DFT results

## Zn5Ru6P (Immm, No. 71)
r2SCAN meta-GGA results
E_form: -0.07 eV per atom

## Al4CaBaO8 (Pm, No. 6), under biaxial strain of -2.25% in the (100) plane
HSE06 hybrid DFT results
optical absorption threshold at 10 per micron: 7.177 eV
reflectance at 589 nm: 7.336 %
589 nm refractive index: 1.743
extinction coefficient k at 589 nm: 0.000
193 nm refractive index: 1.993
extinction coefficient k at 193 nm: 0.022

## Rb2ZnGeSe4 (P4/nbm)
r2SCAN meta-GGA results
volume: 28.5 A^3/atom

## Cu2B2S3Se (Pc, No. 7), +3% strain along [100], no Poisson relaxation
r2SCAN meta-GGA results
mean nearest-neighbour (NN) spacing: 2.053 Å
shortest S–X distance (X in the first shell): 1.948 Å
largest S–ligand distance in the first coordination shell: 1.997 Å

## Sr2IrRhZn4 (Amm2), +2.25% shear strain between [001] and [100]
HISS results
density of states within about 0.2 eV of the Fermi energy: 0.415 states/eV per atom
strain energy per atom: 0.484 meV atom⁻¹
τ: 0.315 GPa

## Sn2ZnY (P4/nmm, No. 129), [100] axis strained uniaxially by +2.4%
DFT (PBEsol) results
volume: 22.6 A^3/atom

## wolframite-type TaGaO4
DD-RSH-CAM results
calculated smallest direct gap: 6.658 eV

## Se (Pm-3m)
DFT-LDA results
compression modulus: 87 GPa
lab value: Se (P3121): bulk modulus = 8.3 GPa (298 K)

## Mg6NiGa2 (P-62m)
MS2 results
remark: doubtful: it includes the strain energy of another functional's geometry
E_form: -0.11 eV per atom

## Zn7CuO8 (P4/mmm), +1% biaxial strain in the (110) plane
r2SCAN meta-GGA results
volume: 9.8 A^3/atom

## BaNiF6 (R-3m), +3% biaxial strain in the (0001) plane
SevenNet-l3i5 (machine-learned potential) results
strain energy per atom: 6.385 meV atom⁻¹
average in-plane normal stress (+ tensile, − compressive): 2.216 GPa

## Pb3Cl2Br4 (P-3m1), on the lattice of Sn3Cl2Br4
rev-vdW-DF2 results
optical absorption threshold at 10 per micron: 3.521 eV
reflectance at 589 nm: 18.97 %
589 nm refractive index: 2.543
extinction coefficient k at 589 nm: 0.000
193 nm refractive index: 1.005
extinction coefficient k at 193 nm: 2.093

## CdZn7S5Se3 (P3m1)
r2SCAN meta-GGA results
a: 3.922 Å
lattice parameter c: 25.78 Å
volumetric mass density: 4.678 g/cm³
mean nearest-neighbour (NN) spacing: 2.370 Å

## Al2Ga3P2Sb3 (I-4m2, No. 119)
r2SCAN meta-GGA results
hole conductivity effective mass (directional harmonic mean): 0.156 m_e
modulus of rigidity (Hill average): 39.87 GPa
Hill-averaged Young's modulus: 99.47 GPa
stiffness matrix element C11: 127.2 GPa
stiffness matrix element C12: 23.31 GPa

## Ga2BaB2Se7 (R32, No. 155)
DFT (PBEsol) results
remark: doubtful
hole conductivity effective mass (directional harmonic mean): 2.579 m_e

## Nb3VCr2Co2 (Cmcm)
HSE06 hybrid DFT results
density of states within about 0.4 eV of the Fermi energy: 0.504 states/eV per atom

## Ga2Li2Se3S (Fmm2, No. 42)
r2SCAN meta-GGA results
hole conductivity effective mass (directional harmonic mean): 0.571 m_e

## Sn6CuAu3Ni2 (P-31c, No. 163), under 8 GPa pressure
BEEF-vdW results
density of states within about 0.4 eV of the Fermi energy: 0.361 states/eV per atom

## FeTiTa4 (C2/m, No. 12)
SevenNet-0 (machine-learned potential) results
E_form: -0.03 eV per atom

## Sn4TeS7 (P3m1), +3% biaxial strain in the (0001) plane
DFT-LDA results
hole conductivity effective mass (directional harmonic mean): 0.478 m_e
strain energy per atom: 15.59 meV atom⁻¹
average in-plane normal stress (+ tensile, − compressive): 3.474 GPa

## C7Cl5N (Pc, No. 7)
PET-MAD-S 1.6+D3(BJ) (machine-learned potential) results
modulus of rigidity (Hill average): 3.92 GPa
Hill-averaged Young's modulus: 10.28 GPa
ν_VRH: 0.312

## NiLaO6Cl (P312, No. 149)
r2SCAN meta-GGA results
remark: not the ground state
magnetic moment: 0.22 μB/atom

## GeI3 (R-3, No. 148), in the SiI3 lattice
revPBE0 results
calculated bandgap energy: 3.61 eV

## MgGa2O4 (R3m)
optB88-vdW results
E_form: -2.36 eV per atom

## CoMnTi6 (Pmmm, No. 47)
BEEF-vdW results
calculated bandgap energy: 0.00 eV

## Ag2Sb2MnSe6 (C2/m, No. 12)
r²SCAN+rVV10 results
density of states within about 0.4 eV of the Fermi energy: 0.380 states/eV per atom
spin polarization near EF: 35.22 %
highest spin magnetic moment among all atomic sites: 4.280 Bohr magnetons

## wolframite-type MoMnO4 (P2/c, No. 13), -2.25% biaxial (001) strain at constant perpendicular cell length
PBEsol+U results
magnetic moment: 0.83 μB/atom

## CaTiF6 (R-3m)
WC results
E_form: -3.70 eV per atom

## Sn2Ni2Pd7Sb (P-3m1, No. 164)
DFT (PBEsol) results
volume: 15.2 A^3/atom

## PtRuW2 (P4/mmm, No. 123), in the W2RuNi lattice
r2SCAN meta-GGA results
remark: doubtful
density of states within about 0.2 eV of the Fermi energy: 0.403 states/eV per atom

## KRbS (Pnma, No. 62)
r2SCAN meta-GGA results
me*: 0.32 m_e

## MgHgS2 (C2/c)
MACE-MPA-0+D3(BJ) (machine-learned potential) results
E_form: -0.86 eV per atom